We ran DD-PBE0 on HSE06 geometries on a Mn_{La} center in A-type lanthanum oxide (spin-5/2 defect with charge -1 in a roughly C_3v configuration) and found that its combined contribution of all lanthanum atoms to the net spin magnetisation is 0.03 electrons, its combined contribution of all manganese atoms to the net spin magnetisation is 4.65 electrons and its combined contribution of all oxygen atoms to the net spin magnetisation is 0.32 electrons.